Computed values

| formula | symmetry | case | theory | remark | result |
|---|---|---|---|---|---|
| NbTa3Si4C8 | No. 156 | neutral antisite Nb on the Si sublattice (site 2 of 4), 48-atom cell, from the pure elements | PET-MAD-S 1.6 (machine-learned potential) | - | formation energy E_f 0.80 eV |
| beta-tungsten disilicide | - | Ga-on-Si substitution, 1 in 18 | AM05 | doubtful: it includes the strain energy of another functional's geometry | ΔE_sub 0.32 eV |